F6FeTl2V (I4/mmm, no. 139) by r2SCAN+U → valence-band hole effective mass within the ab plane 44 m_e
CsNbSe4Sr (P2_1/m, no. 11) by r2SCAN+rVV10 → hole effective mass along the b axis 0.47 m_e, effective mass of holes at 5° to the a-axis 2.2 m_e, hole effective mass at 5° from the c* axis 18 m_e
Br5Cs2FU (Cm, no. 8) by r2SCAN+U → hole effective mass along the b axis 7.5 m_e, effective mass of holes at 12° to the a-axis 27 m_e
C18H10Cd2N4O12 (C2/m) by r2SCAN+rVV10 → hole effective mass along the b axis 8.1 m_e, hole effective mass at 18° from the c* axis 15 m_e, effective mass of holes at 18° to the a-axis 38 m_e
F6RuTlZn (Imma, no. 74) by DFT (r2SCAN) → hole effective mass along the b axis 2.5 m_e
Tl2Zn(H2P2O7)2·2H2O (P-1) by DFT (r2SCAN) → effective mass of holes at 8° to the b-axis 2.3 m_e, hole eff. mass (11° from [10−1]) 9.3 m_e, hole eff. mass (15° from [101]) 21 m_e
Br2Li2O2 (C2/m, no. 12) by r2SCAN+rVV10 → hole effective mass along the b axis 0.63 m_e, hole eff. mass (a direction) 0.69 m_e
Cl5MnRbTl2 (I4/mcm, no. 140) by r2SCAN+U+rVV10 → valence-band hole effective mass within the ab plane 0.67 m_e